| Formula | System | Functional | Remark | Total energy difference with respect to the wurtzite phase [meV per formula unit] |
|---|---|---|---|---|
| In-doped layered hexagonal Al0.67Sc0.33N (8.33% of cation sites, layers held flat) | fully relaxed, single Al28Sc16In4N48 SQS | DFT-LDA | not checked against measurements | 58.0 |
| zinc blende AlN with Yb on 33.3% of the cation sites | stress-free, one quasi-random Al32Yb16N48 cell | DFT (PBEsol) | not checked against measurements | 95.3 |
| rs-Al0.75Sc0.25N doped with 4.17 cation% Mg and 4.17 anion% O | fully relaxed, single Al34Sc12Mg2N46O2 SQS | r2SCAN meta-GGA | the same calculation in r2SCAN+rVV10 missed its lab check | 188.9 |
| rocksalt-structured AlN with substitutional Sc at a cation fraction of 4.17% | fully relaxed, single Al46Sc2N48 SQS | HSE06 on r²SCAN+rVV10 geometries | the same calculation in r2SCAN+rVV10 missed its lab check | 269.3 |
| zinc blende GaN with Ca on 25% of the cation sites and Hf on 25% of the cation sites | stress-free, one quasi-random Ga24Ca12Hf12N48 cell | DFT-LDA | not checked against measurements | 100.8 |
| zb-GaN:Li,Zr with Li on 4.17% and Zr on 8.33% of cation sites | fully relaxed, single Ga42Zr4Li2N48 SQS | DFT (PBEsol) | not checked against measurements | 45.8 |
| zinc blende Al0.75Sc0.25N doped with 50% Ga on the cation sites | fully relaxed, single Ga24Sc12Al12N48 SQS | r2SCAN meta-GGA | not checked against measurements | 66.1 |
| B1-phase AlN with Mg occupying 12.5% and Ti occupying 12.5% of cation sites | fully relaxed, single Al36Mg6Ti6N48 SQS | HSE06 on r²SCAN+rVV10 geometries | the same calculation in r2SCAN+rVV10 missed its lab check | 136.7 |
| zinc blende GaN with Sc on 33.3% of the cation sites | stress-free, one quasi-random Ga32Sc16N48 cell | DFT-LDA | not checked against measurements | 26.7 |
| zb-GaN:Sr,Zr with Sr on 8.33% and Zr on 8.33% of cation sites | fully relaxed, single Ga40Sr4Zr4N48 SQS | r²SCAN+rVV10 | not checked against measurements | 29.1 |
| rocksalt-structured AlN with substitutional Sc at a cation fraction of 25% | fully relaxed, single Al36Sc12N48 SQS | r2SCAN meta-GGA | the same calculation in r2SCAN+rVV10 missed its lab check | 168.0 |
| zinc blende GaN with Zn on 25% of the cation sites and Nb on 12.5% of the cation sites | stress-free, one quasi-random Ga30Zn12Nb6N48 cell | DFT (PBEsol) | not checked against measurements | 37.4 |
| rocksalt-structured Al0.67Sc0.33N with substitutional Gd at a cation fraction of 2.08% | fully relaxed, single Al31Sc16GdN48 SQS | r2SCAN meta-GGA | the same calculation in r2SCAN+rVV10 missed its lab check | 169.7 |
| layered hexagonal (held flat) Al0.75Sc0.25N with La on 2.08% of the cation sites | stress-free, one quasi-random Al35Sc12LaN48 cell | r²SCAN+rVV10 | not checked against measurements | 141.3 |
| rock salt AlN with Be on 6.25% of the cation sites and compensating vacancies on 2.08% of the N sites | stress-free, one quasi-random Al45Be3N47 cell | r2SCAN meta-GGA | the same calculation in r2SCAN+rVV10 missed its lab check | 320.3 |
| layered hexagonal (held flat) Al0.83Sc0.17N with compensating vacancies on 2.08% of the cation sites and compensating vacancies on 2.08% of the N sites | fully relaxed, single Al39Sc8N47 SQS | HSE06 on r²SCAN+rVV10 geometries | not checked against measurements | 113.7 |